We ran PBEsol on NbZr2Si2 (#127) (-2.4% uniaxial strain along [110]) and found that its V/N is 17.1 Å³ per atom.

We ran PET-OMat-S (machine-learned potential) on Al2InNSb2 (#8) and found that its V/N is 23.7 Å³ per atom.

When MgHgCdS3 (P3m1) is calculated with PET-OMAD-S (machine-learned potential), the V/N is 24.2 Å³ per atom.

When CTe2 (Pbcn) (at 0.5 GPa) is calculated with r²SCAN+D3(BJ), the V/N is 32.8 Å³ per atom.

We ran r2SCAN on Mo4W2Nb3 (#164) and found that its V/N is 16.4 Å³ per atom.

We ran SCAN+rVV10 on BiNa2CsSe4 (#121) and found that its V/N is 33.6 Å³ per atom.

When Pt3Ni (P4/mmm) is calculated with MS-B86bl, the V/N is 13.9 Å³ per atom.

We ran rVV10 on InHgTeI (#156) (-0.8% biaxial strain in the (0001) plane) and found that its V/N is 37.4 Å³ per atom.